First-principles data

Compound & Space group & Method & Remark & Heat of formation [eV per atom] \\
\hline
ordered In0.6Ga0.4N & Imm2 & LDA & doubtful: it includes the strain energy of another functional's geometry & -0.40 \\
Ru5Rh3 & Amm2 & MACE-MPA-0 (machine-learned potential) & - & 0.02 \\